* Ga2SiS (I-42d): MACE-MPA-0 (machine-learned potential) C44 31.02 GPa, polycrystalline Poisson's ratio ν (Hill average) 0.311, polycrystalline longitudinal elastic wave velocity v_l 5.122 km/s, transverse sound velocity v_t of the polycrystalline aggregate 2.682 km/s, Debye temperature Θ_D from the average sound velocity 319.3 K
* BaSr5TiO8 (Immm), dopants far apart: rev-vdW-DF2+U (remark: doubtful: it includes the strain energy of another functional's geometry) E_int of the pair (< 0 for attraction) -0.051 eV
* Sc2Fe2CSn2 (C2/m), (010)-oriented surface, 8.4 Å slab: GGA-PBEsol electronic density of states near the Fermi level (within about 0.2 eV) 0.699 states/eV per atom, spin polarization near the Fermi level -4.87 %, max. atomic spin moment m_s 1.407 μ_B
* PtCu2Al (I-4m2), (100) surface, 5.6 Å film: r²SCAN mean nearest-neighbor separation 2.559 angstrom, film thickness (nucleus to nucleus) 3.705 angstrom, minimum distance between any two atoms 2.539 angstrom
* La2PdCu (Amm2): vdW-DF-cx electronic density of states near the Fermi level (within about 0.2 eV) 1.022 states/eV per atom, average Fermi velocity 3.146 10⁵ m/s
* Na2SeS (P63mc): SevenNet-0 (machine-learned potential) transverse sound velocity v_t of the polycrystalline aggregate 1.853 km/s, Debye temperature Θ_D from the average sound velocity 212.5 K
* Chevrel-phase NpMo6Se8 (R-3): HSE max. atomic spin moment m_s 3.329 μ_B
* Cd2ZnSSe2 (Pm), neutral missing Cd atom (site 2 of 4), 48-site supercell: LDA total spin magnetic moment of the cell 0.054 μ_B, max. atomic spin moment m_s 0.005 μ_B
* CsKMgPb (Pm), Sb substituting for Pb, 1 in 12: r²SCAN computed maximum gap around the Fermi energy 0.204 eV, computed energy gap between occupied and unoccupied states 0.000 eV
* Mg4Ag3 (R-3), neutral missing Mg atom (next to 6 Ag and 8 Mg), 28-site supercell: r²SCAN largest displacement magnitude among host-lattice atoms 0.180 angstrom
* Mo3MnAl2C2 (Cm): GGA-PBEsol net magnetic moment μ 0.21 μB per atom
* Mg3Y3Au2Cu (P31m), neutral Mg-on-Y antisite, 27-atom cell: r²SCAN electronic density of states near the Fermi level (within about 0.4 eV) 0.699 states/eV per atom